DFT results

With PBEsol on HSE06 geometries, we obtain for Al-site Y next to O-site Cl in α-alumina (charge +2, spin 1/2, about C1 symmetry, nucleus: Y with 9 O at 2.07 to 3.01 Å and 1 Cl at 2.55 Å, part of the defect, 4.1 Å from the atom with the most spin) (remark: the isotropic part lacks core polarization) an isotropic ⁸⁹Y hyperfine coupling a of -6.24 MHz and an axial ⁸⁹Y hyperfine coupling b (A∥ = a + 2b) of -4.17 MHz.

With PBEsol on HSE06 geometries, we obtain for a H interstitial next to a H interstitial in cubic yttrium oxide (charge -1, spin 1/2, about C3 symmetry, nucleus: Y with 6 O at 2.27 to 2.31 Å, 4.36 Å from the atom with the most spin, mean of 3 alike) (remark: this charge is never the stable one; the isotropic part lacks core polarization) an isotropic ⁸⁹Y hyperfine coupling a of -3.92 MHz and an axial ⁸⁹Y hyperfine coupling b (A∥ = a + 2b) of -0.55 MHz.

With DD-PBE0 on HSE06 geometries, we obtain for Al on Ti's site next to Y on Ti's site in anatase TiO2 [I41/amd] (charge -1, spin 1/2, about Cs symmetry, nucleus: Y with 6 O at 2.12 to 2.34 Å, part of the defect, 2.34 Å from the atom with the most spin) (remark: this charge is never the stable one; the isotropic part lacks core polarization) an isotropic ⁸⁹Y hyperfine coupling a of 4.76 MHz and an axial ⁸⁹Y hyperfine coupling b (A∥ = a + 2b) of -0.48 MHz.

With HSE06, we obtain for Hf-site Y next to O-site F in monoclinic hafnium oxide (charge +1, spin 1/2, on the O site with 3 Hf at a mean 2.08 Å, about C1 symmetry, nucleus: Y with 6 O at 2.15 to 2.40 Å and 1 F at 2.23 Å, part of the defect, 2.4 Å from the atom with the most spin) (remark: the isotropic part lacks core polarization) an isotropic ⁸⁹Y hyperfine coupling a of 1.05 MHz and an axial ⁸⁹Y hyperfine coupling b (A∥ = a + 2b) of -1.06 MHz.

Calculations on Ge-site Y next to O-site F in quartz-type germanium dioxide (charge +1, spin 1/2, about C1 symmetry, nucleus: Y with 5 O at 2.00 to 2.76 Å and 1 F at 2.19 Å, part of the defect, 2.63 Å from the atom with the most spin) with r2SCAN on HSE06 geometries (remark: the isotropic part lacks core polarization) yield an isotropic ⁸⁹Y hyperfine coupling a of 3.34 MHz and an axial ⁸⁹Y hyperfine coupling b (A∥ = a + 2b) of 0.10 MHz.